Computed values

| Compound | Symmetry | Functional | Result |
|---|---|---|---|
| YNpBr$_6$ | C2 | r2SCAN+rVV10 | conduction-band mass along the layers 19 m_e; density-of-states mass of conduction electrons 11 m_e; effective density of states for electrons at room temperature 8.9e+20 cm⁻³; CB1–CB2 separation within the CBM spin channel 0.00 eV; separation between the spin-up and spin-down conduction band minima 0.55 eV; hole effective mass 20 m_e |
| BiI2Br | C2/m | r2SCAN+rVV10 | conduction-band mass along the layers 0.46 m_e; density-of-states mass of conduction electrons 0.77 m_e; effective density of states for electrons at room temperature 1.7e+19 cm⁻³; energy difference between the first and second conduction bands 0.19 eV; hole effective mass 0.95 m_e; in-plane m$_h$* 1.1 m_e |
| RhTeAt | C2/m | r2SCAN+rVV10 | conduction-band mass along the layers 0.21 m_e; density-of-states mass of conduction electrons 0.51 m_e; effective density of states for electrons at room temperature 9.1e+18 cm⁻³; energy difference between the first and second conduction bands 0.38 eV; hole effective mass 0.97 m_e; in-plane m$_h$* 1.4 m_e |
| CeIBr$_3$ | C2/m | r2SCAN+rVV10 | conduction-band mass along the layers 44 m_e; density-of-states mass of conduction electrons 40 m_e; effective density of states for electrons at room temperature 6.5e+21 cm⁻³; energy difference between the first and second conduction bands 0.00 eV; hole effective mass 6.0 m_e; in-plane m$_h$* 5.8 m_e |